Simulation summary

Compound; System; Functional; Remark; Result
Al(CH3)2 on NiAl(110) (Al/Ni termination) precovered by 1,4-diisopropyl-1,4-diazabutadiene at 1.2 per nm²; 1.64 nm² cell, iPr-dad: 1,4-diisopropyl-1,4-diazabutadiene; RPBE//rev-vdW-DF2; "the same calculation in rev-vdW-DF2 missed its lab check on clean surfaces; the clean surface's cell may differ in width"; ΔE_ads relative to the clean surface (positive = weaker adsorption) 0.35 eV
zircon (ZrSiO4); pair made of an oxygen vacancy and a lanthanum substitutional on zirconium (VO–LaZr), in its lowest form at each charge; HSE06; not checked against measurements; "formation energy change ΔE_form at the VBM for defect charge +1 and a -1.5% hydrostatic change in cell volume 284 meV; formation energy change ΔE_form at the VBM for defect charge +1 and a +1.5% hydrostatic change in cell volume -297 meV; change in defect formation energy at -2% biaxial strain in the (001) plane for charge state +1, with the Fermi level at the VBM 328 meV; change in defect formation energy at +2% biaxial strain in the (001) plane for charge state +1, with the Fermi level at the VBM -362 meV; change in defect formation energy at -1% strain under uniaxial stress along [100] for charge state +1, most favorable orientation, Fermi level at the VBM 71 meV; change in defect formation energy at +1% strain under uniaxial stress along [100] for charge state +1, most favorable orientation, Fermi level at the VBM -113 meV"